Computed values

MnFe2Pt2Ni5 [C2/m], neutral Pt-on-Ni antisite (next to 4 Fe, 3 Mn, 4 Ni and 1 Pt), 30-atom cell; HSE06; density of electronic states g(E) within roughly 0.4 eV on either side of the Fermi level: 0.284 states/eV per atom; spin polarisation near the Fermi level: -33.25 %; total spin moment per cell: 45.86 Bohr magnetons; largest local spin magnetic moment μ_spin: 3.934 Bohr magnetons
Sn2GeSi [P63mc], neutral Sn vacancy (next to 1 Ge and 3 Sn), 32-atom cell; PBEsol; density of electronic states g(E) within roughly 0.4 eV on either side of the Fermi level: 0.292 states/eV per atom
ScBa3O [Pm-3m, no. 221]; HSE06 (remark: doubtful: the average over energy may be far from the value at the Fermi level itself, and can even change the other way); density of electronic states g(E) within roughly 0.4 eV on either side of the Fermi level: 1.045 states/eV per atom
ZrY2Sb3 [I4/mmm, no. 139], bismuth at the antimony position (next to 2 Y and 4 Zr), 1 in 15; PBEsol; density of electronic states g(E) within roughly 0.4 eV on either side of the Fermi level: 0.377 states/eV per atom
Ta3V2CN4 [P-6m2], neutral C-on-N antisite (next to 6 Ta), 40-atom cell; HISS; density of electronic states g(E) within roughly 0.4 eV on either side of the Fermi level: 0.337 states/eV per atom
SnAgPd2 [Fm-3m, no. 225], nickel at the palladium position, 12.5% Ni; HSE06; density of electronic states g(E) within roughly 0.4 eV on either side of the Fermi level: 0.324 states/eV per atom
BiCoLa2Ca [P2/m, no. 10], barium at the lanthanum position, 1 in 12; PBEsol; density of electronic states g(E) within roughly 0.4 eV on either side of the Fermi level: 0.593 states/eV per atom
NbTa4C4 [I4/m, no. 87], nitrogen at the carbon position, 1 in 16; PBEsol; density of electronic states g(E) within roughly 0.4 eV on either side of the Fermi level: 0.346 states/eV per atom
Nb2HfSb [Cmcm, no. 63], tin at the antimony position, 25% Sn; r2SCAN; density of electronic states g(E) within roughly 0.4 eV on either side of the Fermi level: 0.674 states/eV per atom
SnSi6C2Ge5 [P1]; HSEsol; density of electronic states g(E) within roughly 0.4 eV on either side of the Fermi level: 0.070 states/eV per atom
PtGe2 [Pnnm, no. 58], manganese at the platinum position, 1 in 8; PBEsol; density of electronic states g(E) within roughly 0.4 eV on either side of the Fermi level: 0.402 states/eV per atom; spin polarisation near the Fermi level: -3.05 %; total spin moment per cell: 2.309 Bohr magnetons; largest local spin magnetic moment μ_spin: 2.237 Bohr magnetons
Hf2STe3 [Pm]; LDA; density of electronic states g(E) within roughly 0.4 eV on either side of the Fermi level: 0.239 states/eV per atom
ZrIBr2 [Amm2, no. 38], selenium at the bromine position (site 1 of 3), 1 in 16; rVV10; density of electronic states g(E) within roughly 0.4 eV on either side of the Fermi level: 0.419 states/eV per atom
InAuLaSr [F-43m, no. 216], calcium at the lanthanum position, 1 in 8; WC; density of electronic states g(E) within roughly 0.4 eV on either side of the Fermi level: 0.679 states/eV per atom
NbTiPb2O6 [P4/mmm, no. 123]; OFR2; density of electronic states g(E) within roughly 0.4 eV on either side of the Fermi level: 0.271 states/eV per atom
Sc2FeIr5B2 [P4/mbm]; PBEsol; density of electronic states g(E) within roughly 0.4 eV on either side of the Fermi level: 0.425 states/eV per atom; spin polarisation near the Fermi level: -9.93 %; largest local spin magnetic moment μ_spin: 3.112 Bohr magnetons